Calculated properties

In on Sn's site next to interstitial H in rutile SnO2 (P42/mnm) (charge +1, spin 1/2, about C1 symmetry, nucleus: Sn with 6 O at 2.04 to 2.09 Å, 4.78 Å from the atom with the most spin) was studied in hybrid DFT (HSE06) (remark: the isotropic part lacks core polarization), where its isotropic ¹¹⁹Sn hyperfine coupling a equals 18.2 MHz and its axial ¹¹⁹Sn hyperfine coupling b (A∥ = a + 2b) equals -0.91 MHz.

Randomly distributed P_Al substitutional defects in CuAl₂ (copper dialuminide) (I4/mcm, tetragonal) (6.2 defects per 100 lattice sites, i.e. 9% of the Al sublattice) was studied in r²SCAN on PBEsol geometries, where its density of states at the Fermi level equals 0.28 states/(eV atom).

Within DFT (r2SCAN), BN (P63mc) (wurtzite structure, in shear on (0001) along [2-1-10], other stresses relaxed) is found to have a shear modulus (at small strain) of 350 GPa.

Within RPBE//rev-vdW-DF2, the reaction Al(C₂H₅)₃* + RuF₅* → Al(C₂H₅)₃F* + RuF₄* on the Al/Ru-terminated RuAl(110) surface (remark: further bonds break past the saddle) is found to have an activation barrier from the separately adsorbed reactants of 0.62 eV.

Within r²SCAN molecular dynamics, one impact of a neutral 25 eV Kr atom on p(2×2)-reconstructed Si(100) (initially bare, buckled dimers) after an uptake of 13.5 F atoms nm⁻² (normally incident, aimed 0.72 Å from F at height 1.0 Å and 1.81 Å from Si at depth 0.2 Å, substrate temperature 0 K, depths relative to the highest substrate atom, negative above it) (remark: one trajectory, not a mean) is found to have a depth of the projectile (at 1.3 fs) of -4.28 Å, a depth of the projectile (at 9.8 fs) of -3.63 Å, a depth of the projectile (at 18.5 fs) of -2.98 Å, a depth of the projectile (at 27.7 fs) of -2.34 Å, a depth of the projectile (at 29.8 fs) of -2.21 Å and a depth of the projectile (at 40.2 fs) of -1.70 Å.

A Hf atom (bonded to 7 O at 2.08 to 2.22 Å; 1.9 Å from the defect's centre; 5.1 Å into the monoclinic HfO2(010) from the electrode's outer plane) at an O vacancy (4.1 Å into the monoclinic HfO2(010) from the electrode's outer plane) in a stack of monoclinic HfO₂(010) film contacted on both sides by Pt(111) was studied in PBEsol ΔSCF on r²SCAN geometries (remark: atoms' shifts narrowly missed their lab check; one small model of the interface; atoms move off their sites; the defect has rebonded away from its first site; the shift's zero is unsure by a few tenths of an eV; the frozen core made Hf's shifts 21% too large in test molecules), where its core-level Hf 4f binding-energy shift (relative to the mean line 3 to 5.5 Å from the metal in the monoclinic HfO2(010) without the defect) equals 0.33 eV, its initial-state part of the Hf 4f shift (relative to the mean line 3 to 5.5 Å from the metal in the monoclinic HfO2(010) without the defect) equals 0.44 eV and its final-state (screening) part of the Hf 4f shift (relative to the mean line 3 to 5.5 Å from the metal in the monoclinic HfO2(010) without the defect) equals -0.11 eV.

Ca substituting for Ga (Ca_Ga) in ordered Ga₀.₁₂₅Al₀.₈₇₅N (Cm, monoclinic) (atomically ordered alloy, growth limit most favourable to defect formation, calcium and gallium chemical potentials of -1.25 and -0.27 eV, respectively, measured from the elements) was studied in r²SCAN with HSE06 band edges (remark: not converged with the cell's size; not checked against measurements), where its formation energy with Fermi level at valence band top (charge -1) equals 4.98 eV and its formation energy with Fermi level in mid gap equals 2.36 eV.

Within r²SCAN ΔSCF, a Zn atom (neighbours O at 1.95, 1.99, 2.13 and 2.28 Å; H at 1.69 Å; nearest metal Ga at 2.79 Å; 1.69 Å from the defect) at interstitial H (charge -1; as H on metal; nearest metals Zn at 1.7 Å, Ga at 1.9 Å, Zn at 2.4 Å, Ga at 2.5 Å and In at 3.4 Å) in amorphous oxide with a metal composition of In:Ga:Zn = 1:2:1 (remark: not checked against measurements; a learned potential made the glass; usually not the lowest form at this charge; without the cell's charged background, about 0.2 eV higher per unit of positive charge) is found to have a core-level Zn 2p binding-energy shift (relative to its element's mean in the defect-free film) of -0.05 eV.

The band of the antisymmetric deformation of CH3 bonded to N (mixed with the umbrella of CH3 bonded to N; the higher in wavenumber of 2 such; 2 modes per cell) at the reacting site before the step NMe2* → NMe* + CH3* (earlier: NMe2 is adsorbed alone) on clean Ru(0001) surface (cell covering 1.0 square nanometres) was studied in r²SCAN+rVV10 (remark: such values missed their lab check in r2SCAN+rVV10), where its harmonic wavenumber of the band's lowest mode equals 1472 cm-1 and its harmonic wavenumber of the band's highest mode equals 1491 cm-1.

Within r²SCAN+rVV10, the etch step (*NH)SiF(CH3)2 + HF(g) + H2O(g) → *NH2 + H2O(g) + SiF2(CH3)2(g) (HF breaking the last Si-N back bond, with H2O as the proton's relay) on single-silanol-terminated (101) surface of α-cristobalite SiO₂ with a hydroxyl density of 4.9 nm⁻² (computational cell spanning 1.63 nm² in the surface plane) is found to have a highest occupied level of the slab (before the step, relative to vacuum) of -7.14 eV, a lowest unoccupied level of the slab (before the step, relative to vacuum) of -1.13 eV, a highest occupied level of the slab (after the step, with any gaseous product gone, relative to vacuum) of -7.46 eV and a lowest unoccupied level of the slab (after the step, with any gaseous product gone, relative to vacuum) of -1.41 eV.

A surface O atom (bonded to 2 Hf, and to Hf of the adsorbate; accepting an H bond from O; 0.3 Å below the adsorbate-free surface's top heavy atom) beside intact adsorbed Hf(NMe2)4 on aminated monoclinic HfO2(001), with 3.8 bridging NH2 and 3.8 bridging OH per nm² (coverage 0.95 per nm²) was studied in HSE06 ΔSCF on r²SCAN+rVV10 geometries (remark: its lab check passed, but had no case like this; the surface is metastable, as it has a lower form; at best metastable, as a reacted form is lower), where its core-level O 1s binding energy (from the vacuum level of the adsorbate-free surface, calibrated to one measured line) equals 534.78 eV and its core-level O 1s binding-energy shift (relative to the substrate's own line) equals 0.08 eV.

Within DFT-LDA, (Zn, W) co-doped layered hexagonal GaN with 25% Zn and 8.33% W on the cation sites, layers held flat (zero external stress, random alloy modelled by one Ga₃₂Zn₁₂W₄N₄₈ SQS) (remark: not checked against measurements) is found to have a lattice constant a of 3.308 Å and a lattice constant c of 4.706 Å.

the gas-phase ion-pair formation e⁻ + VEt3(OH) → VEt3⁺ (rearranged) + OH⁻ + e⁻ was studied in r²SCAN-D4//ωB97X-D3(BJ) (remark: not checked against measurements), where its thermochemical threshold energy at 0 K equals 8.88 eV.

an isolated Au adatom at the A step of stepped Ag(111) (square microfacet) was studied in RPBE, where its energy at the step's foot relative to the terrace equals -0.388 eV.

Within LAK on r²SCAN geometries, Cl-doped rutile GeO₂ (P42/mnm) with 1.04% of the O sites substituted (7.5×10²⁰ cm⁻³) (neutral dopants in a periodic supercell, undoped r2SCAN lattice parameters, without SOC) (remark: not checked against measurements) is found to have a number of free electrons per dopant of 1.

a silicon dangling bond back-bonded to three silicon atoms near the interface of Al₂O₃ with Si(001) (0.5 Å into the Si from interface 2, the lower (001) face of Si against Al2O3, total charge 0, reaction: Si-F + H2O → Si-OH + HF) was studied in RPBE (remark: one path at one site in one model; not checked against measurements), where its energy of the initial state relative to the neutral passivated site alone and H2O in the gas equals 0.50 eV, its energy of the transition state relative to the neutral passivated site alone and H2O in the gas equals 1.60 eV and its energy of the final state relative to the neutral passivated site alone and H2O in the gas equals 0.76 eV.

Within ωB97X-D3(BJ), the transition state of the gas-phase protolysis Zn(C2H5)(OH) + H2O → Zn(OH)2 + C2H6 (singlet path) is found to have a Zn-C distance (breaking bond) of 2.16 Å, a Zn-C Mayer bond order (breaking bond) of 0.56, a H-O distance (breaking bond) of 1.24 Å, a H-O Mayer bond order (breaking bond) of 0.43, a Zn-O distance (forming bond) of 2.00 Å and a Zn-O Mayer bond order (forming bond) of 0.47.

Within DFT (PBEsol), the band of the rock of CH3 bonded to C (the higher in wavenumber of 2 such; 2 modes per cell) at the reacting site after the step Ru(dmbd)(CO)3 → Ru(dmbd)(CO)2* + CO (dmbd = 2,3-dimethylbutadiene) on β-Si3N4(0001) with 6.0 NH2 and 6.0 NH per nm² (1.5 nm² cell) (remark: not checked against measurements; the product may have lower forms) is found to have an infrared intensity (per cell, field normal to the surface) of 11 km/mol.

An O atom (bonded to 1 In, 1 Ga and 1 Zn at 1.82 to 2.10 Å) in amorphous In-Ga-Zn oxide (In:Ga:Zn = 3:2:1) (defect-free, quenched sample 7) was studied in LAK on r²SCAN geometries (remark: such values missed their lab check; a learned potential made the glass), where its quadrupole coupling C_Q of ¹⁷O equals 4.30 MHz.

Substitutional Fe on the Ga site at the Ga-core 90° Shockley partial in GaSb (gallium antimonide) (F-43m, cubic) (Burgers vector 1/6⟨112⟩, line along ⟨110⟩, glide plane (111), core structure: glide set, with the double-period reconstruction, one defect per 17.3 Å of line) was studied in DFT (r2SCAN) (remark: not checked against measurements), where its most stable charge state (at the core, Fermi level at mid-gap) equals -1 e, its most stable charge state (in the bulk, Fermi level at mid-gap) equals -1 e and its transition level above the bulk valence band (0/-1, in the bulk) equals 0.12 eV.

Within rev-vdW-DF2, CH₂CCH(ads) → CH₂C(ads) + CH(ads) on Pt(111) (remark: this method missed its lab check; the barrier may be far too high, as the top wasn't joined to the reactant; no saddle, as the path falls straight to the products) is found to have an energy of the proposed path's top above the adsorbed reactant of 1.08 eV.

Within hybrid DFT (HSE06), the B–vacancy complex (B_Al–Va_Al) in wurtzite aluminum nitride (P6₃mc, hexagonal) (charge -1, spin 1, about C1 symmetry, nucleus: Al with 4 N at 1.87 to 1.95 Å, 1.95 Å from the atom with the most spin) (remark: the isotropic part lacks core polarization) is found to have an isotropic ²⁷Al hyperfine coupling a of -12.6 MHz and an axial ²⁷Al hyperfine coupling b (A∥ = a + 2b) of 0.40 MHz.

gaseous AlMe(iPr) (name: isopropyl(methyl)aluminium) was studied in G0W0@ωB97X-D3(BJ)//ωB97X-D3(BJ) (remark: not checked against measurements), where its binding energy of occupied level 7 (counted from the highest, with levels of like energy grouped) equals 12.4 eV, its binding energy of occupied level 8 (counted from the highest, with levels of like energy grouped) equals 13.7 eV, its binding energy of occupied level 9 (counted from the highest, with levels of like energy grouped) equals 14.0 eV, its binding energy of occupied level 10 (counted from the highest, with levels of like energy grouped) equals 15.1 eV, its binding energy of occupied level 11 (counted from the highest, with levels of like energy grouped) equals 15.3 eV and its binding energy of occupied level 12 (counted from the highest, with levels of like energy grouped) equals 18.9 eV.

Within rev-vdW-DF2, the band of the twist of CH2 bonded to two Mo and N (one mode per cell) at the reacting site after the step NMe2* → MeN=CH2* + H* (earlier: NMe2 is adsorbed alone) on clean Mo(110) surface (cell covering 1.1 square nanometres) (remark: not checked against measurements; the product may have lower forms) is found to have an infrared intensity (per cell, field normal to the surface) of 2.4 km/mol.

Within HSE06 on r²SCAN geometries, a Ga atom (neighbours O at 1.80, 1.81, 1.89 and 1.90 Å; nearest metal Ga at 3.02 Å; 3.24 Å from the defect) at interstitial H (charge +1; as a hydroxyl; nearest metals Ga at 2.6 Å, In at 2.7 Å, In at 2.7 Å, Zn at 3.2 Å and Ga at 3.2 Å) in amorphous oxide with a metal composition of In:Ga:Zn = 2:3:1 (remark: such values missed their lab check; a learned potential made the glass; includes a lasting rearrangement of the glass) is found to have a quadrupole coupling C_Q of ⁷¹Ga of 23.6 MHz and a field-gradient asymmetry η of 0.67.

Within hybrid DFT (HSE06), the Fe–P complex (Fe_Ga–P_N) in hexagonal gallium nitride (charge +1, spin 2, about C3v symmetry, nucleus: Ga with 4 N at 1.96 Å, 5.58 Å from the atom with the most spin) (remark: may be spin-contaminated; the isotropic part lacks core polarization) is found to have an isotropic ⁶⁹Ga hyperfine coupling a of -1.66 MHz and an axial ⁶⁹Ga hyperfine coupling b (A∥ = a + 2b) of 0.07 MHz.

Within ωB97M-V//r²SCAN+rVV10, the reaction Zn(HCOO)* + F* → ZnF(HCOO)(g) at the added Zn atom (originally bonded to 5 F) on ZnF2(110) with one added ZnF2 unit (1.65 nm² cell) (remark: not checked against measurements) is found to have a desorption energy of the etch product of 2.83 eV.

Within r²SCAN on HSE06 geometries, the Hf–Mg complex (Hf_Al–Mg_Al) in theta-alumina (C2/m, monoclinic) (charge -1, spin 1/2, on the Al site with 6 O at a mean 1.93 Å and the Al site with 6 O at a mean 1.93 Å, about C1 symmetry, nucleus: Al with 6 O at 1.82 to 1.94 Å, 3.04 Å from the atom with the most spin) (remark: the isotropic part lacks core polarization) is found to have an isotropic ²⁷Al hyperfine coupling a of 70.2 MHz and an axial ²⁷Al hyperfine coupling b (A∥ = a + 2b) of 1.71 MHz.

interstitial H in amorphous In-Ga-Mg oxide (In:Ga:Mg = 1:1:1) (154-atom sample no. 3, Fermi level at the conduction band minimum, against ½H2) was studied in hybrid DFT (HSE06) (remark: a learned potential made the glass; not checked against measurements), where its formation energy at the most stable site (charge +1) equals -0.65 eV and its formation energy at the most stable site (charge -1, counting only the hydride at -1) equals 0.48 eV.

Within PBEsol ΔSCF on r²SCAN+rVV10 geometries, a surface Ga atom (bonded to 4 O; 4.7 Å below the adsorbate-free surface's top heavy atom) beside the adsorbed product of the step O-H* + O-AlCl2* → (O)2AlCl* + HCl (earlier: AlCl3 monomer binds at O-H and loses Cl as HCl) on a-InGaZnO₄ (6.9 OH/nm²) (surface coverage 0.86 nm⁻²) (remark: its lab check passed, but had no case like this; one small patch, and a learned potential made the glass; the surface is metastable, as it has a lower form; the product may have lower forms) is found to have a core-level Ga 2p3/2 binding-energy shift (relative to the substrate's own line) of -0.16 eV.

substitutional carbon on the sulfur sublattice of a suspended 2H-WS₂ monolayer at 2% compressive biaxial strain was studied in r²SCAN+rVV10 (remark: a lower bound, as the guest's own compounds aren't counted; not checked against measurements), where its formation energy when neutral (W-rich, with C from graphite) equals 2.56 eV and its formation energy when neutral (S-rich, with C from graphite) equals 3.81 eV.

the protonolysis reaction Al(CH₃)₂I(g) + HI(g) → Al(CH₃)I₂(g) + CH₄(g) was studied in transition-state theory with Eckart tunneling on ωB97M-V//ωB97X-D3(BJ) (remark: this method missed its lab check on rates), where its log10 of the rate constant in cm³ molecule⁻¹ s⁻¹ (100 °C, high-pressure limit) equals -16.5, its log10 of the rate constant in cm³ molecule⁻¹ s⁻¹ (200 °C, high-pressure limit) equals -15.8, its log10 of the rate constant in cm³ molecule⁻¹ s⁻¹ (300 °C, high-pressure limit) equals -15.4 and its log10 of the rate constant in cm³ molecule⁻¹ s⁻¹ (400 °C, high-pressure limit) equals -15.0.